r2SCAN+rVV10 predicts that Te(10-10) [P3121] on NaMgF3(001) [Pnma] has a separation work of 0.23 J/m^2, a shortest interatomic distance across the interface of 2.87 Å and an interface dipole of 0.06 eV.
r2SCAN+rVV10 gives PtTe2(0001) [P-3m1] on Nb2B3(111) [Cmcm] a separation work of 1.23 J/m^2, a shortest interatomic distance across the interface of 2.30 Å and a contact potential across the interface of 0.13 eV.